Computed values

According to HSE06, Cu_Ni in BiNiTe (Pmn2₁) (1 out of 8) has a density of states within about 0.4 eV of the Fermi level of 0.387 states/eV per atom.

At the MVS level, Hfᵢ× in C₃Hf₂Ta₂ (R3m) (28-atom supercell) (remark: doubtful: the average over energy may be far from the value at the Fermi level itself, and can even change the other way) shows a density of states within about 0.4 eV of the Fermi level of 0.370 states/eV per atom.

According to HSE06, V_Pd× (site 4 of 5) in BiPd₁₄Zr (P4/mmm) (32-atom supercell) has a density of states within about 0.4 eV of the Fermi level of 0.571 states/eV per atom.

At the mBEEF level, Sn substituting for Ti (site 3 of 3) in Ti2Se3 (R-3) (6.25% Sn) shows a density of states within about 0.4 eV of the Fermi level of 0.625 states/eV per atom.